Relaxed structures from a DFT study of an O vacancy in amorphous In-Ga-Zn oxide (In:Ga:Zn = 2:3:1)

They can include metastable forms and reference structures, such as a clean host or a free molecule. Learned potentials proposed many of the starting structures, and made any amorphous part.

A periodic cell (Ga36In24O101Zn12, charge +2), relaxed in r2SCAN:
173
Lattice="13.0351 0 0 0 13.0351 0 0 0 13.0351" pbc="T T T"
Ga 1.846 1.143 0.076
O 2.469 10.217 0.093
O 4.221 7.312 0.153
Ga 5.624 3.347 0.269
O 6.918 4.677 0.278
O 11.567 6.944 0.255
O 3.643 0.959 0.433
Ga 3.644 5.579 0.574
Ga 0.092 5.963 0.723
O 5.234 10.168 0.656
O 8.562 10.333 0.904
O 8.41 0.099 1.045
In 0.658 11.056 1.037
In 6.822 11.588 1.042
O 12.554 4.211 1.084
O 12.02 9.694 1.092
Zn 9.872 6.634 1.191
O 8.165 7.575 1.176
O 9.648 4.736 1.448
Ga 12.167 1.18 1.536
O 2.008 5.5 1.452
Ga 4.548 8.675 1.511
O 0.902 1.701 1.57
In 10.128 11.613 1.69
O 12.012 12.421 1.733
In 6.673 6.182 1.927
O 5.553 2.623 1.985
O 4.72 5.418 2.055
Ga 4.353 1.156 2.161
Zn 7.274 1.343 2.239
O 5.84 13.013 2.184
In 1.287 3.61 2.298
O 0.081 6.957 2.383
O 3.005 8.625 2.488
O 5.966 8.129 2.562
O 11.091 2.116 2.669
In 11.087 4.197 2.812
In 11.734 8.498 2.77
In 8.305 9.059 2.782
O 1.335 11.367 3.015
O 3.001 2.777 3.139
In 1.993 6.988 3.141
O 10.009 7.35 3.114
O 10.204 10.087 3.221
O 7.246 10.88 3.161
Zn 4.563 3.973 3.265
O 8.271 2.351 3.476
O 9.545 12.789 3.495
O 3.784 0.32 3.709
O 7.444 5.45 3.663
O 12.963 4.11 3.787
Ga 9.843 1.498 3.869
Zn 5.319 12.067 3.975
In 2.589 10.043 4.075
O 12.637 9.483 4.316
Ga 8.184 11.942 4.346
Zn 5.69 8.753 4.432
O 4.59 10.335 4.363
Zn 7.298 3.672 4.501
Ga 0.586 12.221 4.517
O 0.93 1.019 4.59
Ga 2.708 1.519 4.565
O 2.248 5.55 4.62
O 10.268 4.778 4.706
In 8.918 6.433 4.664
O 7.784 8.482 4.81
O 5.406 3.756 4.917
Ga 11.013 10.498 4.93
O 2.027 8.208 5.113
O 11.888 12.129 5.138
O 6.82 12.887 5.139
Ga 0.527 5.104 5.187
O 10.636 1.954 5.508
O 5.24 7.26 5.624
O 9.159 10.977 5.591
O 1.824 11.305 5.671
Zn 12.942 2.149 5.795
Ga 9.968 3.603 6.127
O 12.65 6.449 6.088
In 3.286 6.774 6.098
In 0.062 8.56 6.118
O 3.07 2.174 6.234
Ga 8.051 9.656 6.233
O 8.147 3.623 6.283
Ga 4.43 3.439 6.37
O 0.405 3.872 6.526
O 11.259 9.552 6.539
Zn 11.084 0.195 6.574
O 6.434 10.495 6.622
O 8.281 6.578 6.691
Ga 6.298 12.38 6.821
O 4.504 12.682 6.882
Ga 6.413 6.823 6.973
Ga 3.045 11.545 7.006
O 3.432 4.846 7.114
O 12.537 1.14 7.37
O 5.322 2.547 7.734
O 10.835 4.217 7.653
Ga 12.02 5.682 7.687
O 3.568 9.869 7.672
O 8.802 9.252 7.873
Zn 10.319 10.628 7.864
O 9.892 12.546 7.893
O 5.9 5.365 7.96
Ga 9.26 7.45 7.988
O 0.789 8.588 8.044
Ga 5.374 9.755 7.98
In 7.118 3.573 8.055
In 1.744 4.053 8.108
O 3.414 7.191 8.17
O 6.234 8.162 8.222
In 3.748 1.253 8.274
O 2.489 12.602 8.412
O 10.928 6.946 8.46
O 6.965 12.851 8.468
O 8.859 2.273 8.736
Ga 8.658 0.452 8.786
Ga 2.499 8.673 8.793
Ga 0.317 1.204 8.945
O 1.861 2.19 8.931
O 0.379 5.447 8.909
Ga 4.267 5.68 8.923
In 10.542 3.185 9.481
O 5.934 10.513 9.534
O 11.229 10.632 9.545
O 8.545 7.155 9.666
Zn 7.404 8.984 9.65
In 12.751 9.359 9.655
O 3.003 4.566 9.795
O 1.812 10.171 9.889
O 0.428 12.703 9.973
O 7.186 4.011 10.069
Ga 2.115 11.977 10.083
O 12.102 1.971 10.205
Ga 6.919 11.801 10.399
O 4.102 1.76 10.454
O 5.045 6.245 10.531
Ga 0.721 6.369 10.488
O 2.041 7.676 10.535
O 8.163 0.325 10.657
In 7.141 5.956 10.747
In 10.431 6.611 10.713
O 12.305 7.531 10.713
O 11.18 4.581 10.83
Zn 7.36 2.321 10.918
O 8.14 10.426 10.906
Zn 10.042 10.669 10.999
Ga 3.11 3.234 11.051
O 3.967 9.333 11.157
O 3.435 12.259 11.316
Ga 4.839 7.79 11.476
O 6.687 7.996 11.492
In 12.258 0.056 11.557
Ga 2.003 9.259 11.604
Ga 4.71 0.656 11.847
O 10.18 8.748 11.756
O 0.146 9.705 11.808
O 1.572 2.56 11.927
O 8.991 2.785 11.994
In 12.598 3.475 11.993
O 0.715 5.39 12.036
O 8.901 5.9 11.984
O 5.867 12.125 12.004
O 10.546 12.124 12.205
O 6.106 1.875 12.323
Ga 4.186 10.824 12.279
In 9.377 0.825 12.435
In 8.237 8.851 12.514
O 4.018 4.056 12.596
Ga 11.867 8.644 12.555
O 0.907 12.668 12.718
O 11.569 1.655 12.84
Ga 8.766 4.325 12.945

A periodic cell (Ga36In24O101Zn12, charge +2), relaxed in HSE06:
173
Lattice="13.0351 0 0 0 13.0351 0 0 0 13.0351" pbc="T T T"
Ga 1.82 1.163 0.088
O 2.447 10.208 0.098
Ga 5.652 3.322 0.229
O 4.202 7.295 0.164
O 6.94 4.638 0.333
O 11.564 6.927 0.274
O 3.622 0.958 0.389
Ga 3.65 5.56 0.592
Ga 0.091 5.958 0.744
O 5.209 10.125 0.703
O 8.593 10.264 0.919
O 8.425 0.031 0.981
In 0.642 11.052 1.042
O 12.55 4.207 1.089
O 12.037 9.675 1.096
In 6.847 11.492 1.056
O 8.198 7.514 1.226
Zn 9.915 6.598 1.273
O 9.686 4.703 1.434
Ga 12.127 1.184 1.548
O 2.015 5.479 1.467
Ga 4.553 8.618 1.545
O 0.862 1.71 1.569
In 10.103 11.6 1.706
O 11.97 12.416 1.665
O 5.556 2.576 1.929
In 6.69 6.132 1.961
Ga 4.406 1.099 2.063
O 4.739 5.394 2.051
O 5.87 12.963 2.099
Zn 7.296 1.288 2.203
In 1.26 3.61 2.302
O 0.11 7.009 2.348
O 3.013 8.576 2.516
O 5.981 8.068 2.564
O 11.089 2.095 2.736
In 11.751 8.507 2.786
In 8.348 9.017 2.812
In 11.072 4.161 2.851
O 1.308 11.307 3.018
O 2.987 2.766 3.058
O 7.258 10.816 3.135
Zn 4.573 3.91 3.21
In 1.983 6.959 3.152
O 10.032 7.345 3.178
O 10.217 10.08 3.23
O 8.227 2.362 3.427
O 9.497 12.79 3.436
O 3.802 0.263 3.578
O 12.967 4.236 3.747
O 7.448 5.433 3.704
Ga 9.769 1.49 3.881
Zn 5.312 11.991 3.869
In 2.581 10.008 4.078
O 12.622 9.459 4.348
O 4.58 10.288 4.325
Ga 8.173 11.915 4.303
Ga 2.752 1.462 4.41
Zn 5.708 8.722 4.42
O 0.992 0.951 4.548
Zn 7.264 3.639 4.537
Ga 0.582 12.178 4.521
O 2.247 5.572 4.649
O 10.231 4.732 4.731
In 8.914 6.405 4.704
O 7.781 8.514 4.834
O 5.347 3.683 4.896
Ga 11.013 10.496 4.947
O 6.769 12.897 4.941
O 2.009 8.209 5.136
O 11.889 12.119 5.132
Ga 0.533 5.096 5.218
O 10.329 1.86 5.586
O 9.158 11.008 5.572
O 5.234 7.278 5.659
O 1.834 11.281 5.669
Zn 0.596 2.042 6.087
O 2.925 2.186 6.091
O 12.649 6.436 6.124
In 3.283 6.808 6.11
In 0.046 8.547 6.142
Ga 9.912 3.564 6.158
Ga 8.042 9.713 6.243
Ga 4.275 3.462 6.299
O 8.088 3.677 6.339
Zn 11.108 0.285 6.539
O 0.479 3.891 6.574
O 11.251 9.55 6.551
O 6.466 10.641 6.612
O 8.273 6.645 6.702
Ga 6.266 12.549 6.66
O 4.453 12.749 6.807
Ga 6.408 6.888 7.016
Ga 3.042 11.574 6.997
O 3.394 4.89 7.114
O 12.647 1.069 7.363
O 10.855 4.174 7.649
O 5.126 2.678 7.73
Ga 11.999 5.663 7.701
O 3.618 9.942 7.727
O 8.807 9.299 7.873
Zn 10.347 10.682 7.862
O 9.944 12.596 7.922
O 6.942 0.42 8.038
O 5.91 5.435 8.002
Ga 9.266 7.502 7.99
O 0.81 8.633 8.046
Ga 5.433 9.908 7.978
In 7.005 3.515 8.053
In 1.75 4.144 8.196
O 3.411 7.216 8.177
O 6.237 8.285 8.218
In 3.755 1.256 8.302
O 2.528 12.605 8.439
O 10.894 6.905 8.476
Ga 8.613 0.491 8.675
O 1.859 2.211 8.834
Ga 2.524 8.708 8.792
O 8.838 2.316 8.907
Ga 4.274 5.71 8.933
Ga 0.332 1.206 8.984
O 0.345 5.468 8.952
O 6.109 10.753 9.438
In 10.573 3.189 9.488
O 11.229 10.563 9.547
O 8.538 7.196 9.662
Zn 7.434 9.018 9.655
In 12.771 9.341 9.673
O 3.023 4.586 9.831
O 1.827 10.176 9.909
O 0.473 12.729 10.025
O 7.03 4.008 10.05
Ga 2.144 11.973 10.1
O 12.123 1.982 10.206
O 4.046 1.737 10.461
O 5.043 6.277 10.534
Ga 0.709 6.389 10.524
O 2.03 7.69 10.54
O 8.097 0.232 10.561
In 7.128 5.962 10.664
In 10.42 6.595 10.712
O 12.283 7.523 10.719
Ga 6.983 11.738 10.664
Zn 7.383 2.328 10.851
O 11.176 4.568 10.855
O 8.153 10.341 11.033
Zn 10.065 10.618 11.012
Ga 3.127 3.244 11.08
O 4.002 9.342 11.172
O 3.473 12.224 11.327
Ga 4.855 7.792 11.514
O 6.698 7.981 11.513
In 12.275 0.083 11.581
Ga 2.008 9.254 11.608
Ga 4.697 0.64 11.838
O 10.189 8.704 11.779
O 0.15 9.669 11.81
O 1.566 2.576 11.929
O 8.862 5.849 11.918
O 8.952 2.749 12.015
In 12.592 3.489 12.024
O 0.71 5.401 12.058
O 5.856 12.094 12.12
O 10.543 12.163 12.099
O 6.099 1.86 12.252
Ga 4.155 10.799 12.349
In 9.347 0.795 12.377
O 4.04 4.053 12.597
Ga 11.874 8.615 12.569
In 8.27 8.745 12.558
O 0.911 12.669 12.742
O 11.563 1.669 12.843
Ga 8.764 4.315 12.943

A periodic cell (Ga36In24O101Zn12, charge +2), relaxed in r2SCAN:
173
Lattice="13.0351 0 0 0 13.0351 0 0 0 13.0351" pbc="T T T"
Ga 1.82 1.119 0.087
O 11.476 6.842 0.1
O 2.446 10.175 0.136
O 4.163 7.325 0.189
Ga 5.581 3.374 0.276
O 6.915 4.657 0.29
O 3.617 0.958 0.439
Ga 3.562 5.593 0.592
Ga 13.013 5.852 0.64
O 5.175 10.144 0.749
O 8.405 0.054 1.031
O 12.536 4.083 1.029
O 8.585 10.272 0.951
O 12.126 9.526 1.133
In 0.635 11.021 1.069
In 6.797 11.522 1.095
Zn 9.882 6.624 1.227
O 8.152 7.526 1.177
O 9.66 4.728 1.444
O 1.912 5.557 1.443
Ga 12.148 1.168 1.52
O 0.89 1.67 1.587
Ga 4.484 8.637 1.593
In 10.07 11.635 1.675
O 11.964 12.393 1.677
In 6.651 6.161 1.919
O 5.541 2.61 1.985
O 4.723 5.362 1.99
Ga 4.346 1.155 2.143
Zn 7.238 1.337 2.215
O 5.811 12.992 2.174
In 1.252 3.618 2.286
O 12.734 6.607 2.373
O 5.955 8.101 2.584
O 2.954 8.547 2.587
O 11.073 2.107 2.652
In 11.119 4.212 2.804
In 8.293 9.015 2.801
In 11.705 8.454 2.86
In 1.598 7.116 3.094
O 9.898 7.431 3.141
O 7.26 10.839 3.146
O 1.255 11.365 3.061
O 2.97 2.863 3.153
O 10.344 10.119 3.248
Zn 4.565 3.989 3.259
O 8.25 2.313 3.47
O 9.546 12.764 3.527
O 3.709 0.367 3.676
O 7.435 5.429 3.652
O 12.957 4.029 3.844
Ga 9.84 1.5 3.864
Zn 5.173 12.069 3.944
O 0.342 8.742 3.992
In 2.491 9.987 4.138
O 4.532 10.322 4.288
Ga 8.067 12.014 4.292
Zn 5.645 8.754 4.445
Zn 7.289 3.651 4.489
Ga 0.61 12.326 4.528
O 0.92 1.108 4.577
Ga 2.696 1.602 4.559
O 2.103 5.797 4.615
O 10.252 4.808 4.684
In 8.862 6.431 4.697
O 7.763 8.518 4.84
O 5.399 3.752 4.909
Ga 10.796 10.812 4.904
O 6.687 12.975 4.967
O 11.883 12.27 5.102
Ga 0.46 5.167 5.184
O 10.616 1.99 5.504
O 5.298 7.242 5.635
O 2.282 8.496 5.641
O 9.046 11.089 5.583
O 1.766 11.373 5.699
Zn 12.931 2.244 5.767
Ga 9.951 3.645 6.114
O 12.572 6.509 6.089
In 3.329 6.82 6.114
In 0.19 8.583 6.104
O 3.032 2.25 6.231
Ga 7.999 9.705 6.247
O 11.423 9.695 6.245
O 8.13 3.643 6.279
Ga 4.398 3.501 6.356
O 0.389 3.949 6.54
Zn 11.087 0.307 6.63
O 6.43 10.639 6.599
O 8.281 6.589 6.727
Ga 6.238 12.541 6.689
O 4.429 12.758 6.781
Ga 6.421 6.873 7.031
Ga 3.012 11.591 7.009
O 3.428 4.918 7.096
O 12.577 1.214 7.364
O 10.826 4.26 7.631
Ga 12.019 5.723 7.696
O 5.238 2.68 7.772
O 8.936 9.283 7.771
O 3.612 9.997 7.787
Zn 10.432 10.617 7.768
O 9.913 12.536 7.89
Ga 9.263 7.472 8.013
Ga 5.418 9.912 7.993
O 6.907 0.285 8.145
In 7.111 3.538 8.06
In 1.755 4.084 8.092
O 5.942 5.438 8.062
O 0.779 8.581 8.095
O 3.506 7.251 8.225
O 6.316 8.324 8.175
In 3.768 1.288 8.276
O 2.52 12.642 8.45
O 10.923 6.963 8.51
Ga 8.607 0.457 8.69
O 8.894 2.277 8.747
Ga 2.525 8.707 8.769
Ga 0.356 1.219 8.949
O 1.881 2.23 8.942
O 0.386 5.468 8.903
Ga 4.274 5.712 8.971
In 10.575 3.186 9.434
O 11.243 10.6 9.482
O 6.093 10.713 9.481
O 8.53 7.229 9.688
Zn 7.377 8.999 9.721
In 12.775 9.351 9.694
O 2.999 4.582 9.796
O 1.831 10.178 9.915
O 0.45 12.707 9.97
O 7.173 3.994 10.068
Ga 2.144 11.981 10.104
O 12.12 1.969 10.192
O 4.096 1.751 10.467
Ga 0.756 6.364 10.486
O 8.095 0.28 10.591
O 5.038 6.243 10.598
O 2.069 7.674 10.573
In 7.13 5.958 10.704
O 12.342 7.524 10.731
Ga 6.97 11.769 10.654
O 11.16 4.553 10.826
In 10.456 6.594 10.755
Zn 7.321 2.321 10.93
Zn 10.066 10.619 10.945
Ga 3.089 3.228 11.043
O 8.158 10.376 11.023
O 4.004 9.365 11.184
O 3.45 12.245 11.363
Ga 4.825 7.794 11.534
O 6.675 8.017 11.507
In 12.264 0.002 11.551
Ga 2.008 9.255 11.615
O 10.212 8.75 11.752
O 0.136 9.729 11.818
Ga 4.688 0.659 11.875
O 1.562 2.512 11.912
In 12.591 3.404 11.933
O 8.868 5.877 11.948
O 8.945 2.752 12.022
O 0.701 5.322 11.993
O 5.856 12.11 12.137
O 10.516 12.102 12.135
O 6.077 1.879 12.344
In 9.372 0.805 12.408
Ga 4.145 10.809 12.373
In 8.28 8.779 12.538
O 3.961 4.059 12.607
Ga 11.897 8.59 12.55
O 0.905 12.626 12.731
O 11.547 1.598 12.813
Ga 8.755 4.319 12.945

A periodic cell (Ga36In24O101Zn12, charge +2), relaxed in r2SCAN:
173
Lattice="13.0351 0 0 0 13.0351 0 0 0 13.0351" pbc="T T T"
Ga 1.861 1.116 0.105
O 11.462 6.895 0.11
O 2.478 10.075 0.126
O 6.918 4.691 0.244
O 4.141 7.331 0.175
Ga 5.582 3.405 0.275
O 3.676 0.982 0.436
Ga 3.545 5.6 0.591
Ga 12.954 5.828 0.623
O 5.182 10.188 0.687
O 8.537 10.319 0.94
O 8.449 0.121 0.989
O 12.525 4.036 0.979
In 6.805 11.594 1.021
O 12.421 9.357 1.147
Zn 9.831 6.655 1.188
O 8.117 7.59 1.175
In 0.807 10.93 1.239
O 1.893 5.56 1.433
Ga 12.18 1.128 1.483
O 9.658 4.758 1.473
Ga 4.429 8.692 1.544
O 0.908 1.656 1.599
O 12.002 12.33 1.595
In 10.041 11.689 1.653
In 6.625 6.208 1.898
O 5.586 2.634 1.98
O 4.721 5.351 1.972
Ga 4.403 1.168 2.145
Zn 7.309 1.382 2.149
O 5.876 13.021 2.191
In 1.258 3.611 2.27
O 12.685 6.493 2.41
O 5.888 8.132 2.548
O 11.062 2.08 2.575
O 2.922 8.574 2.588
In 11.148 4.208 2.781
In 11.697 8.387 2.835
In 8.278 9.064 2.792
O 2.988 2.854 3.143
In 1.571 7.106 3.077
O 9.861 7.454 3.13
O 7.262 10.902 3.148
O 10.388 10.125 3.161
O 1.339 11.36 3.175
Zn 4.575 3.999 3.267
O 8.269 2.309 3.483
O 9.554 12.768 3.545
O 7.402 5.439 3.625
O 3.793 0.375 3.692
O 12.967 3.975 3.84
Ga 9.874 1.511 3.856
O 0.322 8.703 3.979
Zn 5.249 12.068 3.974
In 2.55 9.957 4.225
O 4.574 10.324 4.32
Ga 8.076 12.036 4.336
Zn 5.631 8.71 4.428
Zn 7.285 3.654 4.466
O 0.972 1.085 4.608
Ga 2.74 1.593 4.55
O 2.077 5.774 4.601
Ga 0.65 12.31 4.624
O 10.264 4.809 4.654
In 8.854 6.412 4.668
O 7.73 8.488 4.802
Ga 10.815 10.795 4.844
O 5.397 3.752 4.921
O 11.896 12.257 5.077
Ga 0.436 5.13 5.178
O 6.726 12.933 5.161
O 10.642 2.003 5.498
O 9.061 11.011 5.543
O 5.276 7.202 5.627
O 2.27 8.438 5.652
O 1.791 11.34 5.773
Zn 0.007 2.192 5.863
Ga 9.962 3.657 6.094
O 12.559 6.487 6.085
In 3.313 6.749 6.112
In 0.174 8.553 6.084
O 3.078 2.192 6.245
O 8.136 3.685 6.247
Ga 7.993 9.649 6.221
O 11.425 9.686 6.203
Ga 4.44 3.449 6.392
Zn 11.121 0.323 6.605
O 0.395 3.933 6.56
O 6.412 10.532 6.637
O 8.287 6.584 6.716
Ga 6.269 12.408 6.862
Ga 6.421 6.812 7.001
O 4.479 12.701 6.977
O 3.425 4.852 7.116
Ga 3.007 11.577 7.101
O 12.674 1.07 7.381
O 10.774 4.338 7.622
Ga 11.987 5.771 7.711
Zn 10.395 10.621 7.697
O 5.332 2.56 7.755
O 8.925 9.263 7.751
O 3.566 9.936 7.786
O 9.882 12.54 7.781
In 7.14 3.572 8.045
O 5.91 5.374 8.022
Ga 9.242 7.461 8.035
Ga 5.368 9.784 8.002
In 1.719 4.106 8.144
O 0.74 8.578 8.084
O 3.452 7.204 8.227
O 6.289 8.213 8.188
In 3.712 1.298 8.302
O 10.93 7.037 8.544
O 2.415 12.667 8.459
O 7 12.849 8.495
O 8.897 2.272 8.621
Ga 8.71 0.459 8.755
Ga 2.481 8.677 8.768
O 0.361 5.527 8.912
O 1.852 2.244 8.972
Ga 4.269 5.693 8.968
Ga 0.275 1.271 9.05
O 11.198 10.669 9.429
In 10.437 3.346 9.465
In 12.726 9.411 9.632
O 5.927 10.537 9.553
O 8.52 7.221 9.715
Zn 7.305 8.961 9.739
O 2.994 4.588 9.819
O 1.78 10.221 9.89
O 12.097 2.261 10.058
O 7.379 4.026 10.054
Ga 2.103 12.031 10.125
O 0.44 12.837 10.188
Ga 6.943 11.835 10.376
O 4.097 1.76 10.46
Ga 0.706 6.398 10.506
O 8.251 0.348 10.635
O 5.055 6.228 10.583
O 2.005 7.724 10.571
In 7.144 5.953 10.79
In 10.439 6.673 10.813
O 12.35 7.642 10.796
O 11.097 4.655 10.88
O 8.106 10.418 10.912
Zn 9.993 10.605 10.867
Zn 7.407 2.346 10.976
Ga 3.079 3.224 11.056
O 3.96 9.337 11.128
O 3.462 12.246 11.337
Ga 4.795 7.781 11.515
O 6.644 8.015 11.534
Ga 1.965 9.321 11.575
O 13.018 10.02 11.743
O 10.182 8.79 11.784
Ga 4.728 0.673 11.854
O 1.58 2.506 11.941
In 12.578 3.349 11.87
In 12.381 12.421 11.859
O 0.662 5.325 11.978
O 8.87 5.949 12.037
O 5.906 12.149 11.998
O 9.036 2.778 12.055
O 6.094 1.931 12.317
Ga 4.21 10.801 12.256
O 10.445 11.921 12.262
In 9.528 0.804 12.367
Ga 11.913 8.664 12.526
In 8.228 8.856 12.526
O 3.96 4.074 12.602
O 11.665 1.401 12.706
O 1.112 12.513 12.899
Ga 8.784 4.341 12.962

A periodic cell (Ga36In24O101Zn12, charge +2), relaxed in HSE06:
173
Lattice="13.0351 0 0 0 13.0351 0 0 0 13.0351" pbc="T T T"
Ga 1.815 1.136 0.097
O 11.426 6.834 0.058
O 2.44 10.17 0.142
Ga 5.611 3.362 0.245
O 4.157 7.318 0.209
O 6.932 4.645 0.324
O 3.617 0.951 0.397
Ga 3.586 5.579 0.615
Ga 12.979 5.858 0.601
O 5.172 10.136 0.762
O 8.429 0.02 0.989
O 12.511 4.098 1.014
O 8.613 10.248 0.967
O 12.077 9.571 1.133
In 0.638 11.011 1.083
In 6.831 11.475 1.073
O 8.178 7.515 1.215
Zn 9.909 6.613 1.283
O 1.938 5.521 1.439
Ga 12.133 1.173 1.539
O 9.671 4.719 1.455
O 0.866 1.7 1.577
Ga 4.487 8.626 1.612
In 10.078 11.622 1.693
O 11.953 12.398 1.652
O 5.552 2.574 1.935
In 6.67 6.147 1.947
O 4.756 5.346 1.994
Ga 4.419 1.094 2.052
O 5.868 12.952 2.122
Zn 7.279 1.311 2.167
O 12.809 6.766 2.216
In 1.234 3.642 2.264
O 5.957 8.073 2.578
O 2.965 8.527 2.614
O 11.07 2.081 2.709
In 11.082 4.16 2.833
In 8.332 9.002 2.825
In 11.734 8.493 2.871
O 2.954 2.866 3.088
In 1.614 7.086 3.063
O 7.266 10.803 3.134
O 1.236 11.292 3.076
Zn 4.576 3.935 3.216
O 9.947 7.423 3.183
O 10.351 10.115 3.274
O 8.221 2.33 3.43
O 9.5 12.755 3.488
O 3.753 0.316 3.562
O 12.956 4.22 3.75
O 7.438 5.43 3.684
Ga 9.776 1.481 3.876
Zn 5.2 12.008 3.885
O 0.345 8.681 4.038
In 2.495 9.947 4.172
O 4.53 10.287 4.28
Ga 8.062 11.979 4.285
Ga 2.747 1.548 4.404
Zn 5.662 8.726 4.434
O 0.983 1.05 4.528
Zn 7.268 3.636 4.518
Ga 0.614 12.286 4.526
O 2.091 5.846 4.636
O 10.221 4.759 4.704
In 8.877 6.41 4.714
O 7.773 8.526 4.844
O 5.355 3.668 4.89
Ga 10.804 10.802 4.933
O 6.668 12.934 4.932
O 11.891 12.256 5.081
Ga 0.47 5.158 5.209
O 10.335 1.894 5.574
O 9.05 11.087 5.583
O 5.289 7.242 5.652
O 2.281 8.52 5.718
O 1.804 11.381 5.694
Zn 0.598 2.1 6.091
O 2.941 2.204 6.111
Ga 9.908 3.6 6.137
O 12.572 6.478 6.136
In 3.327 6.828 6.121
In 0.186 8.55 6.133
Ga 4.301 3.471 6.309
O 8.084 3.699 6.325
Ga 8.005 9.709 6.257
O 11.448 9.699 6.263
Zn 11.126 0.382 6.581
O 0.5 3.94 6.553
O 6.447 10.662 6.613
O 8.277 6.626 6.725
Ga 6.241 12.566 6.67
O 4.436 12.764 6.841
Ga 6.42 6.882 7.037
Ga 3.016 11.594 7.028
O 3.408 4.911 7.072
O 12.689 1.101 7.379
O 10.866 4.194 7.618
O 5.149 2.687 7.741
Ga 11.985 5.704 7.72
O 8.957 9.293 7.765
O 3.623 10.014 7.829
Zn 10.448 10.65 7.78
O 9.972 12.577 7.892
O 6.963 0.407 8.036
Ga 9.239 7.487 8.036
Ga 5.433 9.936 7.998
In 7.033 3.511 8.059
O 5.93 5.453 8.066
O 0.766 8.591 8.121
In 1.772 4.177 8.171
O 3.478 7.233 8.234
O 6.315 8.341 8.175
In 3.753 1.279 8.311
O 10.861 6.89 8.542
O 2.506 12.641 8.466
Ga 8.638 0.475 8.66
O 8.876 2.3 8.84
Ga 2.516 8.706 8.767
O 1.872 2.252 8.851
O 0.352 5.478 8.935
Ga 0.368 1.215 9.009
Ga 4.296 5.735 8.992
In 10.586 3.193 9.438
O 11.249 10.581 9.495
O 6.136 10.748 9.464
O 8.504 7.247 9.705
In 12.781 9.357 9.723
O 3.041 4.584 9.822
Zn 7.351 8.995 9.757
O 1.829 10.171 9.935
O 7.085 3.989 10.055
Ga 2.16 11.964 10.116
O 0.488 12.735 10.05
O 12.127 1.986 10.195
O 4.054 1.733 10.465
Ga 0.723 6.394 10.502
O 8.108 0.25 10.559
O 5.058 6.267 10.607
O 2.052 7.675 10.578
In 7.132 5.948 10.687
O 12.309 7.534 10.72
Ga 6.992 11.756 10.685
O 11.149 4.539 10.843
In 10.447 6.581 10.782
Zn 7.367 2.319 10.896
Zn 10.057 10.612 10.944
Ga 3.115 3.237 11.077
O 8.15 10.357 11.068
O 4.008 9.349 11.207
O 3.474 12.217 11.36
O 6.685 8.01 11.549
Ga 4.844 7.793 11.575
Ga 2.013 9.241 11.627
In 12.284 13.03 11.607
O 10.2 8.752 11.759
O 0.144 9.687 11.843
Ga 4.695 0.641 11.852
O 1.565 2.523 11.91
In 12.582 3.404 11.945
O 8.847 5.84 11.923
O 0.682 5.329 11.986
O 8.931 2.733 12.062
O 5.867 12.1 12.145
O 10.527 12.118 12.095
O 6.071 1.879 12.284
In 9.376 0.786 12.381
Ga 4.139 10.793 12.392
O 3.991 4.062 12.606
Ga 11.87 8.595 12.572
In 8.296 8.751 12.566
O 11.552 1.598 12.822
O 0.919 12.627 12.779
Ga 8.757 4.313 12.961
